{"compound": "a free-standing (001) film of 6 cation layers cut from polar orthorhombic (Pca21) ZrO2", "system": "polar axis c, 1×2 cell, with 2 × (OH⁻ added on the positive face and H⁺ added on the negative face), doped with 1 Be for Zr and 1 O vacancy per 53 Å² cell, dopants in the outermost cation layer at the polarization's negative face", "method": "r²SCAN on r²SCAN+rVV10 geometries", "remark": "the same calculation in r2SCAN+rVV10 missed its lab check; includes a rearrangement of a face with the dopants in the middle", "Be segregation energy relative to the film center, negative when favorable [eV per Be]": -1.225}
{"compound": "unsupported (110) slab of rutile TiO2 (space group P42/mnm) containing 6 cation layers", "system": "2 × 1 lateral supercell, no passivation, Be_Ti ×1 and V_O ×1 per 38 Å² cell, dopants in the outermost cation plane", "method": "r²SCAN on r²SCAN+rVV10 geometries", "remark": "the same calculation in r2SCAN+rVV10 missed its lab check", "Be segregation energy relative to the film center, negative when favorable [eV per Be]": -0.626}
{"compound": "freestanding Hf0.5Zr0.5O2 membrane with (-111) faces and 6 cation layers, derived from the monoclinic P21/c polymorph", "system": "Hf/Zr alternating plane by plane, clean surfaces, 1 substitutional Be at Hf sites with 1 O vacancy in a 44 Å² lateral cell, dopants in the surface cation layer", "method": "r²SCAN on r²SCAN+rVV10 geometries", "remark": "the same calculation in r2SCAN+rVV10 missed its lab check", "Be segregation energy relative to the film center, negative when favorable [eV per Be]": -2.030}